First-principles data

Formula & Theory & Remark & Result \\
\hline
Ti0.67Ge0.33O2 glass & r2SCAN with HSE06's shift & a learned potential made the glass & calculated E_Tauc 4.23 eV; refractive index at 633 nm 2.091 \\
amorphous Al58Zr23Mg19 oxide & r2SCAN with HSE06's shift & a learned potential made the glass & calculated E_Tauc 5.50 eV; refractive index at 633 nm 1.822 \\
As40Ge15Te45 glass & r2SCAN with HSE06's shift & a learned potential made the glass; this method failed a lab check: Tauc gap, between like materials & calculated E_Tauc 0.705 eV \\
amorphous Zn22Ti5Te73 oxide & r2SCAN with HSE06's shift & a learned potential made the glass & calculated E_Tauc 3.64 eV; refractive index at 633 nm 2.158 \\
amorphous Hf60Al19Zr16Ti5 oxide & r2SCAN with HSE06's shift & a learned potential made the glass & calculated E_Tauc 4.81 eV; refractive index at 633 nm 2.049 \\
amorphous Hf55Al25Si20 oxynitride with 28% N & r2SCAN with HSE06's shift & a learned potential made the glass & calculated E_Tauc 3.90 eV; refractive index at 633 nm 2.074 \\
Ge45S35Sb20 glass & r2SCAN with HSE06's shift & a learned potential made the glass; this method failed a lab check: Tauc gap, between like materials & calculated E_Tauc 0.651 eV \\
La2O3-TiO2-Al2O3-HfO2 glass (42.1 mol% TiO2, 7.5 mol% HfO2 and 6 mol% Al2O3, balance La2O3) & r2SCAN with HSE06's shift & a learned potential made the glass & calculated E_Tauc 4.59 eV; refractive index at 633 nm 2.103 \\
Si0.47B0.27Al0.26OxNy glass (N/(N+O) = 0.16) & r2SCAN with HSE06's shift & a learned potential made the glass & calculated E_Tauc 5.97 eV; refractive index at 633 nm 1.597 \\
Ta0.87Al0.13O2.37 glass & r2SCAN with HSE06's shift & a learned potential made the glass & calculated E_Tauc 4.72 eV; refractive index at 633 nm 2.036 \\
amorphous Hf46Al26La15Zr13 oxide & r2SCAN with HSE06's shift & a learned potential made the glass & calculated E_Tauc 5.56 eV; refractive index at 633 nm 2.016 \\
Ge41Si27Te32 glass & r2SCAN with HSE06's shift & a learned potential made the glass; this method failed a lab check: Tauc gap, between like materials & calculated E_Tauc 0.499 eV \\
Al0.83Ta0.17O1.67 glass & r2SCAN with HSE06's shift & a learned potential made the glass & calculated E_Tauc 4.91 eV; refractive index at 633 nm 1.780 \\
As29Ge30Se12Te29 glass & r2SCAN with HSE06's shift & a learned potential made the glass; this method failed a lab check: Tauc gap, between like materials & calculated E_Tauc 0.716 eV \\
HfO2-ZrO2-La2O3-Sc2O3 glass (36 mol% ZrO2, 10.5 mol% La2O3 and 5.8 mol% Sc2O3, balance HfO2) & r2SCAN with HSE06's shift & a learned potential made the glass & calculated E_Tauc 5.26 eV; refractive index at 633 nm 2.125 \\
S21Se54Si25 glass & r2SCAN with HSE06's shift & a learned potential made the glass; this method failed a lab check: Tauc gap, between like materials & calculated E_Tauc 2.09 eV \\